Simulation summary

An O atom (bonded to 2 In and 1 Ga; to 1 In, 1 Ga and 1 Zn without the defect; 2.53 Å from the defect) at an O vacancy holding one H (charge +1; as H on metal; the missing O was bonded to 2 In and 1 Zn; nearest metals In at 1.9 Å, In at 2.0 Å, In at 3.2 Å, Zn at 3.4 Å and In at 3.4 Å) in amorphous InGaZnO4 of low density (5.53 g/cm³) was studied in LAK on r2SCAN geometries (remark: such values missed their lab check; a learned potential made the glass; includes a lasting rearrangement of the glass), where its quadrupole coupling C_Q of ¹⁷O equals 5.29 MHz.